compound	system	method	remark	shortest O–Hf bond length [Å]	length of the longest oxygen–hafnium bond [Å]	surface–adsorbate O–Ta bond length [Å]
non-crystalline HfO<sub>2</sub> carrying 6.7 OH per nm² of surface	surface O atom (bonded to 2 Hf, and to Ta of the adsorbate; 1.0 Å below the adsorbate-free surface's top heavy atom) beside the adsorbed product of the step O-H* + Ta(NtBu)(NEt2)3 → O-Ta(NtBu)(NEt2)2* + HNEt2, coverage 0.84 per nm²	r²SCAN+rVV10	one small patch, and a learned potential made the glass; the product may have lower forms	2.04	2.11	2.07